compound  symmetry  functional  remark  formation energy from the elements [eV per atom]
Cu5 Hg1  No. 123  LDA  -  -0.05
S7 Ta1 Te1 W3  No. 156  r²SCAN  doubtful: it includes the strain energy of another functional's geometry  -0.83
Nb3 Pt4 Si4 W1  No. 6  WC  doubtful: it includes the strain energy of another functional's geometry  -0.71
Al1 N3 Sc2  No. 36  LDA  doubtful: it includes the strain energy of another functional's geometry  -1.92
Ge2 Rh2 U1  No. 69  GGA-PBEsol  -  -0.51
Hf3 S5 Te1  No. 157  vdW-DF-cx  -  -1.62
InGa2AlAs4  I-4  GGA-PBEsol  -  -0.31
Al3 Fe1 Ru4  No. 123  rev-vdW-DF2  doubtful: it includes the strain energy of another functional's geometry  -0.47
Cd3Be3Se2Te4  Cm  HSE  -  -0.57
Mg1 Pb5 Se1 Te5  No. 156  WC  doubtful: it includes the strain energy of another functional's geometry  -0.47
ordered Hf0.75Ti0.25Te2  No. 12  SCAN+rVV10  doubtful: it includes the strain energy of another functional's geometry  -0.82
Cu1 La2 Pd1 Si4  No. 38  MACE-MPA-0 (machine-learned potential)  -  -0.75
Al2 Au2 Cd2 Sr1  No. 166  GGA-PBEsol  -  -0.39
InAl4PSb4  I-4  r²SCAN  -  -0.32
TiMnAu6  C2/m  PET-OMat-S (machine-learned potential)  -  -0.21
Ga2 Np1  No. 227  GGA-PBEsol  -  -0.06
NbWMoSe6  P3m1  r²SCAN  doubtful: it includes the strain energy of another functional's geometry  -0.77
wurtzite-stannite Cu2ZnSiSe4  -  rVV10  -  -0.36
Co5 Mo1 Ru1 Ta1  No. 25  GGA-PBEsol  -  -0.15
Ca1 Ge1 Pt2 Zn1  No. 129  r2SCAN+D3(BJ)  -  -0.83
Ga4 Hf1 Sc2  No. 71  SevenNet-0 (machine-learned potential)  -  -0.54
ordered MoSe1.5Te0.5  No. 156  rev-vdW-DF2  -  -0.56
Co7 Mo2 Nb4  No. 160  MACE-MPA-0 (machine-learned potential)  -  -0.12
LiTlTiF6  P312  GGA-PBEsol  -  -3.01
Au1 Bi1 Li2  No. 63  HSE  doubtful: it includes the strain energy of another functional's geometry  -0.46
Co2Cu4AgMg  Pmm2  r²SCAN  doubtful: it includes the strain energy of another functional's geometry  0.19
ordered SnS0.4Se0.2Te0.4  No. 107  WC  doubtful: it includes the strain energy of another functional's geometry  -0.33
Ru2Co3Ni  Pm  PET-OMat-S (machine-learned potential)  -  0.11
Al1 As1 B3 N3  No. 6  OFR2  doubtful: it includes the strain energy of another functional's geometry  -0.60
Ag3 Ni1 Pt2  No. 12  GGA-PBEsol  -  0.04
Ca1 La3 Rh2 Si2  No. 1  r2SCAN+rVV10  doubtful: it includes the strain energy of another functional's geometry  -0.76
TaNb2Co8Al  R3m  GGA-PBEsol  -  -0.25